Calculated properties

Within B2GP-PLYP-D3(BJ)//ωB97X-D3(BJ), gaseous Rh(MeCp)(C4H6) (name: (butadiene)(methylcyclopentadienyl)rhodium) (remark: not checked against measurements; the ion is at best metastable) is found to have an adiabatic electron affinity including structural rearrangement of the anion of -0.55 eV and a vertical electron detachment energy of the rearranged anion of 1.44 eV.